DFT results

reaction CH3NC(CH3)NCH2* + O* → CH3NC(CH3)NCH* + OH* on the Ru(10-15) surface
functional: rev-vdW-DF2
C-H distance in the transition state (breaking bond): 1.49 Å
H-O distance in the transition state (forming bond): 1.18 Å
magnitude of the transition state's imaginary frequency (rigid slab): 1258 cm-1
net Bader charge on the adsorbate in the transition state: -1.20 e
zero-point correction to the forward barrier: -0.17 eV